Simulation summary

We ran RPBE-D3//r2SCAN+rVV10 on WOCl4 adsorbed on Si(100)-(2×1), with one Cl on each dimer atom (coverage 0.85 per nm², intact) (remark: not checked against measurements) and found that its energy of adsorption, negative when adsorption is favorable is -0.37 eV. We ran rev-vdW-DF2//r2SCAN+rVV10 on pyrrole adsorbed on amorphous SiO2 with 4.1 Si-CH3 per nm² (coverage 0.69 per nm², intact) (remark: not checked against measurements; one small patch, and a learned potential made the glass) and found that its energy of adsorption, negative when adsorption is favorable is -0.62 eV. When BuNH2 adsorbed on hydroxylated α-Al2O3(0001), with 15.3 bridging OH per nm² (not dissociated, surface concentration 0.73E14 cm-2) is calculated with RPBE-D3//r2SCAN+rVV10 (remark: not checked against measurements), the energy of adsorption, negative when adsorption is favorable is -0.78 eV. When H2O2 on hydroxyl-covered monoclinic HfO2 (-111) with μ1-OH, bridging OH and H2O densities of 2.3, 2.3 and 2.3 nm⁻², respectively (not dissociated, surface concentration 0.76E14 cm-2) is calculated with HSE06-D3//r2SCAN+rVV10 (remark: not checked against measurements), the energy of adsorption, negative when adsorption is favorable is -1.31 eV.